Computed values

With LDA, we obtain for ScInN2 (space group P3m1) a formation energy from the elements of -1.27 eV per atom.
With r2SCAN+SOC, we obtain for D0a NbNi3 ((010) biaxial strain, ε∥ = +1.6%, ε⊥ = 0) a D(E) averaged from about 0.2 eV below to about 0.2 eV above EF of 0.639 states/eV per atom, a total energy per atom referenced to zero strain of 9.679 meV atom⁻¹ and a mean in-plane stress (negative in compression) of 7.922 GPa.
Calculations on Si4C3Ge (space group Pmm2) (+2% (001) biaxial strain) with HSE06 yield a lowest zone-centre optic mode frequency (negative when imaginary) of 139.4 cm^-1.
Calculations on ZrNbN2 (space group P-6) with WC yield a D(E) averaged from about 0.4 eV below to about 0.4 eV above EF of 0.428 states/eV per atom.
Calculations on Hf2MoPt (space group Fm-3m) with r²SCAN yield a formation energy from the elements of -0.67 eV per atom.
Calculations on HfV2WN4 (space group Pmm2) (keeping the HfNb2WN4 lattice) with HSEsol yield a D(E) averaged from about 0.2 eV below to about 0.2 eV above EF of 0.162 states/eV per atom.
With MACE-MPA-0 (machine-learned potential), we obtain for Ag2SnSb (space group R3m) a lowest zone-centre optic mode frequency (negative when imaginary) of 73.20 cm^-1.
With SevenNet-0 (machine-learned potential), we obtain for CaPbSeO6 (space group P312) (remark: without LO-TO splitting) a highest optical phonon frequency at Γ of 599 cm^-1.
With LDA, we obtain for YSc4InN6 (space group P-3m1) (remark: doubtful: the gap is so narrow that the bands may be inverted) a me* of 0.30 mₑ.
Calculations on Ag3Ga (space group Pm-3m) (-0.8% biaxial strain in the (111) plane) with LDA yield a D(E) averaged from about 0.2 eV below to about 0.2 eV above EF of 0.298 states/eV per atom, a mean carrier speed at the Fermi energy of 11.66 10⁵ m/s, a total energy per atom referenced to zero strain of 1.327 meV atom⁻¹ and a mean in-plane stress (negative in compression) of -1.586 GPa.
Calculations on YHSeS (space group Pm) with r2SCAN+D3(BJ) yield a hole effective mass mh* harmonically averaged over directions of 0.617 mₑ, an ω_max(Γ) of the simulation cell of 2635 cm^-1 and a mixing energy relative to YHSe2 and YHS2 in the Pmn21 structure of 8.909 meV atom⁻¹.
With r2SCAN-L, we obtain for NbSi5C4Ge2 (space group P3m1) a mean atomic volume of 13.8 Å3/atom.
With r²SCAN, we obtain for CdPbTeO6 (space group P312) a formation energy from the elements of -1.10 eV per atom.
With r²SCAN, we obtain for PtPdSi4 (space group P4/mmm) (at a pressure of 10 GPa) a relative volume change of -5.777 %.
Calculations on CdAt2 (space group R-3m) (at 2 GPa) with HSE06+D3 yield a mean atomic volume of 35.9 Å3/atom.
Calculations on Cu5In (space group C2/m) with HSE06 yield a mean atomic volume of 13.6 Å3/atom.
With GGA-PBEsol, we obtain for W2Mn3CoGa2 (space group I4mm) (remark: doubtful: the cell and its end members may not have kept one structure) a mixing energy relative to WCo2Ga and WMn2Ga in the P4/mmm structure of -4.795 meV atom⁻¹.
Calculations on D019 Ni3In (+1.5% (11-20) biaxial strain) with GGA-PBEsol yield a D(E) averaged from about 0.2 eV below to about 0.2 eV above EF of 1.134 states/eV per atom, a spin polarisation near the Fermi level of -40.99 %, a maximum local spin moment of 0.195 Bohr magnetons, a total energy per atom referenced to zero strain of 4.883 meV atom⁻¹ and a mean in-plane stress (negative in compression) of 4.066 GPa.
With r²SCAN, we obtain for SrNi2As2 (space group I4/mmm) (-1.5% (100) biaxial strain) a D(E) averaged from about 0.2 eV below to about 0.2 eV above EF of 0.610 states/eV per atom, a total energy per atom referenced to zero strain of 3.382 meV atom⁻¹ and a mean in-plane stress (negative in compression) of -2.214 GPa.
Calculations on Pb3Ge5 (space group Amm2) (keeping the Sn3Ge5 lattice) with HSE06 yield a D(E) averaged from about 0.2 eV below to about 0.2 eV above EF of 0.087 states/eV per atom.
Calculations on Pt4AuCuSn2 (space group Amm2) with HSE06 yield a mean atomic volume of 16.4 Å3/atom.
With PET-OMat-S (machine-learned potential), we obtain for CoCuAl2 (space group Fm-3m) a bulk modulus of 145 GPa.
With GGA-PBEsol, we obtain for TiNb2CN2 (space group Cm) a bulk resistivity at room temperature of 38.3 uOhm cm.
Calculations on Ti5Au (space group Cmmm) with HSE06 yield a calculated VBM–CBM gap of 0.00 eV.